Within r²SCAN ΔSCF, a random atom in amorphous In-Ga oxide (In:Ga = 3:1) (defect-free) (remark: not checked against measurements; a learned potential made the glass) is found to have an average In 3d chemical shift from the mean indium binding energy in the defect-free film (8 sites) of 0.01 eV, a lowest In 3d core-level shift among 8 sites, relative to the mean In 3d binding energy of the defect-free film of -0.32 eV, an In 3d BE shift vs. the defect-free film's In mean (highest of 8 sites) of 0.35 eV, a 1-sigma scatter of the indium 3d core-electron binding energy shift (ΔCEBE) across 8 sites of 0.23 eV, an In 3d ⟨ΔE<sub>b</sub>⟩ over the 5 sites with bonds to 5 O (zero at the mean In binding energy of the film without defects) of 0.07 eV and an In 3d ⟨ΔE<sub>b</sub>⟩ over the 3 sites with bonds to 6 O (zero at the mean In binding energy of the film without defects) of -0.09 eV.
A Cl atom (bonded to 2 Zn of the surface) of reacted SiMe3Cl (split into C3H9Si (on O) and Cl (on Zn)) on bare a-InGaZnO<sub>4</sub> (coverage 0.86 per nm²) was studied in r²SCAN ΔSCF on r²SCAN+rVV10 geometries (remark: its lab check passed, but had no case like this; one small patch, and a learned potential made the glass; other products may be lower), where its Cl 2p3/2 core-level binding energy (CLBE, from the surface's pre-adsorption vacuum level, aligned to one measured peak) equals 204.67 eV.
Within r²SCAN + Landauer transport, fcc-Rh bicrystal with interstitial C at the asymmetric Σ27 (1 -4 1)/(-11 -4 5) interface, 35.4° misorientation (site ranked 41 of 129 from the most stable by a learned potential, 1.09 solute atoms per nm²) (remark: this method missed its lab check on pure metals' clean boundaries) is found to have an increase in resistance-area product over the clean boundary of 0.025 fΩ m², an area-normalized resistance of 0.470 fΩ m², an average electron reflection coefficient, incident from the (1 -4 1) grain of 52.7 %, an average electron reflection coefficient, incident from the (-11 -4 5) grain of 52.3 % and a G/A (Landauer) of 1.118 ×10¹⁵ S/m².
Within PBE0-D3(BJ)/SMD//B3LYP-D4 with 12 explicit outer waters, [Co(H<sub>2</sub>O)<sub>6</sub>]²⁺(aq) + CH<sub>5</sub>N(aq) ⇌ [Co(CH<sub>5</sub>N)(H<sub>2</sub>O)<sub>5</sub>]²⁺(aq) + H<sub>2</sub>O (ligand, in any protonation state: methylamine) (remark: the same calculation in ωB97M-V/SMD missed its lab check; the method's mean absolute error on like measurements is 2.2 log units) is found to have a log K for binding at 25 °C of 4.5.